DFT results

Within r2SCAN with HSE06 band edges, TaNi2Ga deposited on SiGe(110) (remark: this method failed its lab check) is found to have an electron barrier of 0.64 eV and a hole barrier of 0.40 eV.

TiAl deposited on O-terminated diamond(111) was studied in r2SCAN with HSE06 band edges (remark: this method failed its lab check), where its electron barrier equals 3.34 eV and its hole barrier equals 1.96 eV.

an YMg(110) [Pm-3m] contact to SiO2(10-10) [P3221] was studied in r2SCAN+rVV10 with HSE06 band edges (remark: this method failed a lab check: a barrier's change between two metals on one substrate), where its electron barrier equals 2.50 eV and its hole barrier equals 5.37 eV.

BaSi6 deposited on 4H-SiC(0001) was studied in r2SCAN with HSE06 band edges (remark: this method failed its lab check), where its electron barrier equals 1.32 eV and its hole barrier equals 1.81 eV.

Measurements on Ru on Si find a Schottky barrier for electrons of 0.76 eV (300 K, n-type). a Ru(10-10) [P63/mmc] contact to Si(100) [Fd-3m] was studied in r2SCAN+rVV10 with HSE06 band edges (remark: this method failed a lab check: a barrier's change between two metals on one substrate), where its electron barrier equals 0.54 eV and its hole barrier equals 0.57 eV.

Within r2SCAN+rVV10 with HSE06 band edges, a NbB(010) [Cmcm] contact to YOF(0001) [R-3m] (remark: this method failed a lab check: a barrier's change between two metals on one substrate) is found to have an electron barrier of 1.62 eV and a hole barrier of 5.04 eV.

the 4H-SiC–Al0.5Si0.5O1.27N0.32 interface was studied in r2SCAN with hybrid band edges (remark: a learned potential made the glass; this method failed a lab check: barrier for electrons), where its electron barrier equals 1.695 eV.

Within r2SCAN with HSE06 band edges, Zr deposited on β-Ga2O3(010) (remark: this method failed its lab check) is found to have an electron barrier of 0.20 eV and a hole barrier of 3.99 eV.

Within r2SCAN with HSE06 band edges, WN on ZnO(10-10) (remark: this method failed its lab check) is found to have an electron barrier of 0.13 eV and a hole barrier of 2.36 eV.

Er on CdTe(110) was studied in r2SCAN with HSE06 band edges (remark: this method failed a lab check: a barrier's change between two contacts on one III–V crystal; this method failed a lab check: a barrier's change between two nitrides or other such compounds on Si or Ge; 4f levels left out), where its electron barrier equals -0.13 eV and its hole barrier equals 1.38 eV.

LaTe deposited on 6H-SiC(0001) was studied in r2SCAN with HSE06 band edges (remark: this method failed its lab check), where its electron barrier equals 1.05 eV and its hole barrier equals 1.86 eV.

Within r2SCAN with HSE06 band edges, ErAu2 deposited on Si(110) (remark: this method failed its lab check; 4f levels left out) is found to have an electron barrier of 0.51 eV and a hole barrier of 0.61 eV.

Pt(001) bonded to Y2Si2O7(110) was studied in r2SCAN+rVV10 with HSE06 band edges, where its electron barrier equals 3.21 eV.

Within r2SCAN+rVV10 with HSE06 band edges, an YbIn(110) [Pm-3m] contact to Mg2Ge(110) [Fm-3m] (remark: this method failed a lab check: a barrier's change between two metals on one substrate) is found to have an electron barrier of -0.03 eV and a hole barrier of 0.45 eV.

Within r2SCAN with hybrid band edges, amorphous Hf2Ta2O9 on 4H-SiC (remark: a learned potential made the glass; this method failed a lab check: barrier for electrons) is found to have an electron barrier of 0.532 eV.

a ZrNi3(10-10) [P63/mmc] contact to ZrSe2(0001) [P-3m1] was studied in r2SCAN+rVV10 with HSE06 band edges (remark: this method failed a lab check: a barrier's change between two metals on one substrate), where its electron barrier equals 0.14 eV and its hole barrier equals 0.70 eV.

Within r2SCAN with HSE06 band edges, TiTe on 4H-SiC(0001) (remark: this method failed its lab check) is found to have an electron barrier of 0.97 eV and a hole barrier of 2.17 eV.

a V2C(010) [Pbcn] contact to ZnO(10-10) [P63mc] was studied in r2SCAN+rVV10 with HSE06 band edges (remark: this method failed a lab check: a barrier's change between two metals on one substrate), where its electron barrier equals -0.19 eV and its hole barrier equals 2.71 eV.

YPd3 deposited on Ge(111) was studied in r2SCAN with HSE06 band edges (remark: this method failed its lab check), where its electron barrier equals 0.52 eV and its hole barrier equals 0.13 eV.

Within r2SCAN+rVV10 with HSE06 band edges, Zr(0001) bonded to HfSiO4(100) is found to have an electron barrier of 2.23 eV.

Within DFT-r2SCAN, (212)-oriented NiSi contact on (001)-oriented silicon, with boron substituted for silicon at the interface (1.69×10¹⁴ per cm²) (remark: the Fermi level reaches a band edge; an idealized interface; this method failed its lab check) is found to have an electron barrier of 0.74 eV and a hole barrier of 0.04 eV.

Within r2SCAN+rVV10 with HSE06 band edges, a RhTe(10-10) [P63/mmc] contact to MgSiAs2(101) [I-42d] (remark: this method failed a lab check: a barrier's change between two metals on one substrate) is found to have an electron barrier of 0.79 eV and a hole barrier of 0.97 eV.

Au(111) bonded to Sr-ended SrSnO3(010) was studied in r2SCAN+rVV10 with HSE06 band edges, where its electron barrier equals 1.68 eV.

Within DFT-HSE06, In_Si substitutional impurity at the CoSi(001)∥Si(001) interface (1.35×10¹⁴ per cm²) (remark: an idealized interface; the same calculation in r2SCAN failed its lab check) is found to have an electron barrier of 0.96 eV and a hole barrier of 0.19 eV.

Within r2SCAN+rVV10 with HSE06 band edges, a Ni3C(10-14) [R-3c] contact to InBr(010) [Cmcm] (remark: this method failed a lab check: a barrier's change between two metals on one substrate) is found to have an electron barrier of 0.68 eV and a hole barrier of 0.62 eV.

P63/mmc Hf(10-11) on Pnnm RuSb2(010) was studied in r2SCAN+rVV10 with HSE06 band edges (remark: this method failed a lab check: a barrier's change between two metals on one substrate), where its electron barrier equals -0.11 eV and its hole barrier equals 0.63 eV.

Within r2SCAN with HSE06 band edges, BaSi deposited on Si(110), with La segregated at the interface (remark: this method failed its lab check) is found to have an electron barrier of 0.51 eV and a hole barrier of 0.61 eV.

Within r2SCAN with HSE06 band edges, Ni4B3 deposited on SiGe(100) (remark: this method failed its lab check) is found to have an electron barrier of 0.72 eV and a hole barrier of 0.32 eV.

a TiC(100) [Fm-3m] contact to Sr2In2O5(100) [Ima2] was studied in r2SCAN+rVV10 with HSE06 band edges (remark: this method failed a lab check: a barrier's change between two metals on one substrate), where its electron barrier equals 1.78 eV and its hole barrier equals 0.52 eV.

Within r2SCAN+rVV10 with HSE06 band edges, a PrMg(100) [Pm-3m] contact to RbBr(100) [Fm-3m] (remark: this method failed a lab check: a barrier's change between two metals on one substrate; 4f levels left out) is found to have an electron barrier of 0.30 eV and a hole barrier of 5.06 eV.

Within r2SCAN+rVV10 with HSE06 band edges, TiAl(101) bonded to ScN(001) is found to have an electron barrier of -0.50 eV.

Within r2SCAN with HSE06 band edges, Ta2AlC deposited on ZnO(10-10) (remark: this method failed its lab check) is found to have an electron barrier of -0.29 eV and a hole barrier of 2.79 eV.